* thermal Mo ALD on Mo(321) using sequential pulses of CpMo(CO)2(NO), O₂ and H₂, doses: 10 Pa for 2 s then 100 Pa for 10 s then 100 Pa for 10 s, with 5 s purges: a mean-field microkinetic model on RPBE//rev-vdW-DF2 (worse than guessing on published processes) (remark: this model missed its lab check; every site acts as a step edge in the model; the model has no sink for the precursor's carbon, so any that stays limits growth; no sign that the precursor is stable; saturation is unsure, as dense layers rebuild the surface; near this end, may be a numerical spike; near this end, the outcome rests on a by-product's vapour pressure, which is very unsure; near this end, etching may be this functional's error) ALD window upper limit (scan range 50–400 °C) 325 °C
* thermal ALD of RhAl on Al/Rh-terminated RhAl(110) from Rh(C2H4)2Cp, then Al(CH3)2Cl, then H2, doses: 10 Pa for 2 s then 100 Pa for 10 s then 100 Pa for 10 s, with 5 s purges: a mean-field microkinetic model on rev-vdW-DF2 (worse than guessing on published processes) (remark: this model missed its lab check; the model has no sink for the precursor's carbon, so any that stays limits growth; no sign that the precursor is stable; the precursor may go on decomposing, so the real window may end far lower; the film may be impure; by-products leave only because the model's crowding weakens their binding) ALD window upper limit (scan range 50–400 °C) 400 °C
* Ir thermal ALD on Ir(211) with Ir(acac)(CO)₂ as the precursor and NH₃ as the co-reactant, doses: 10 Pa for 2 s then 100 Pa for 10 s, with 5 s purges, acac: acetylacetonate: a mean-field microkinetic model on rev-vdW-DF2 (worse than guessing on published processes) (remark: this model missed its lab check; every site acts as a step edge in the model; the precursor already loosens a ligand as it lands; the model has no sink for the precursor's carbon, so any that stays limits growth; no sign that the precursor is stable; rests on which adsorbates are assumed to crowd each other; the precursor may go on decomposing, so the real window may end far lower; the film may be impure) ALD window upper limit (scan range 50–400 °C) 400 °C
* Rh(acac)(CO)₂/purge/O₃/purge/H₂/purge sequence for thermal ALD of Rh on Rh(211), doses: 10 Pa for 2 s then 100 Pa for 10 s then 100 Pa for 10 s, with 5 s purges, acac: acetylacetonate: a mean-field microkinetic model on rev-vdW-DF2 (worse than guessing on published processes) (remark: this model missed its lab check; every site acts as a step edge in the model; the precursor already loosens a ligand as it lands; the model has no sink for the precursor's carbon, so any that stays limits growth; no sign that the precursor is stable; saturation is unsure, as dense layers rebuild the surface; the precursor may go on decomposing, so the real window may end far lower; the film may be impure) ALD window upper limit (scan range 50–400 °C) 400 °C
* Ru(0001) surface under thermal ALD of Ru with RuOF₄, NH₃ and H₂ supplied in turn, doses: 10 Pa for 2 s then 100 Pa for 10 s then 100 Pa for 10 s, with 5 s purges: a mean-field microkinetic model on r2SCAN+rVV10//rev-vdW-DF2 (worse than guessing on published processes) (remark: this model missed its lab check; depends on steps whose barriers are unknown; the window has gaps) ALD window upper limit (scan range 50–400 °C) 400 °C
* thermal ALD of RuSi on Ru/Si-terminated CsCl-type RuSi(110) from Ru(C6H6)(chd), then SiCl4, then H2, doses: 10 Pa for 2 s then 100 Pa for 10 s then 100 Pa for 10 s, with 5 s purges, chd: 1,3-cyclohexadiene: a mean-field microkinetic model on rev-vdW-DF2 (worse than guessing on published processes) (remark: this model missed its lab check; growth from the precursor alone may be false; the model has no sink for the precursor's carbon, so any that stays limits growth; no sign that the precursor is stable; some by-products' volatility is assumed; rests on which adsorbates are assumed to crowd each other; the precursor may go on decomposing, so the real window may end far lower; the film may be impure) ALD window upper limit (scan range 50–400 °C) 400 °C
* thermal atomic layer deposition of MoSi₂ from MoBr₄ followed by SiH₄ on the Si-terminated (112) surface of tetragonal MoSi₂, doses: 10 Pa for 2 s then 100 Pa for 10 s, with 5 s purges: a mean-field microkinetic model on r2SCAN+rVV10//rev-vdW-DF2 (worse than guessing on published processes) (remark: this model missed its lab check; growth from the precursor alone may be false; some by-products' volatility is assumed; saturation is unsure, as dense layers rebuild the surface; a dose's limit may be the assumed depth at some temperatures; near this end, the outcome rests on a by-product's vapour pressure, which is very unsure) ALD window upper limit (scan range 50–400 °C) 400 °C
* CpRh(CO)2/purge/SiH₂Cl₂/purge sequence for thermal RhSi ALD on MnP-structured RhSi(011) with Si termination (cell axes b < a < c), doses: 10 Pa for 2 s then 100 Pa for 10 s, with 5 s purges: a mean-field microkinetic model on rev-vdW-DF2 (worse than guessing on published processes) (remark: this model missed its lab check; the model has no sink for the precursor's carbon, so any that stays limits growth; no sign that the precursor is stable; some by-products' volatility is assumed; the precursor may go on decomposing, so the real window may end far lower; the film may be impure) ALD window upper limit (scan range 50–400 °C) 400 °C
* thermal ALD of Ni2Si on Ni-terminated δ-Ni2Si(100) (axes b < a < c) from NiCp(NO), then SiHCl3, then H2, doses: 10 Pa for 2 s then 100 Pa for 10 s then 100 Pa for 10 s, with 5 s purges: a mean-field microkinetic model on optB88-vdW//rev-vdW-DF2 (worse than guessing on published processes) (remark: this model missed its lab check; the precursor already loosens a ligand as it lands; the model has no sink for the precursor's carbon, so any that stays limits growth; no sign that the precursor is stable; some by-products' volatility is assumed; a dose's limit may be the assumed depth at some temperatures) ALD window upper limit (scan range 50–400 °C) 400 °C
* NiSi₂ growth by thermal ALD on the silicon-terminated (111) surface of NiSi₂ with Ni(C3H5)(C5H5) as the first precursor and Si₃H₈ as the second, doses: 10 Pa for 2 s then 100 Pa for 10 s, with 5 s purges: a mean-field microkinetic model on r2SCAN+rVV10//rev-vdW-DF2 (worse than guessing on published processes) (remark: this model missed its lab check; growth from the precursor alone may be false; the model has no sink for the precursor's carbon, so any that stays limits growth; no sign that the precursor is stable; a dose's limit may be the assumed depth at some temperatures) ALD window upper limit (scan range 50–400 °C) 400 °C
* thermal ALD of NiAl on Al/Ni-terminated NiAl(110) from Ni(CH2CHCH2)Cp, then AlCl3, then H2, doses: 10 Pa for 2 s then 100 Pa for 10 s then 100 Pa for 10 s, with 5 s purges: a mean-field microkinetic model on r2SCAN+rVV10//rev-vdW-DF2 (worse than guessing on published processes) (remark: this model missed its lab check; the model has no sink for the precursor's carbon, so any that stays limits growth; no sign that the precursor is stable) ALD window upper limit (scan range 50–400 °C) 325 °C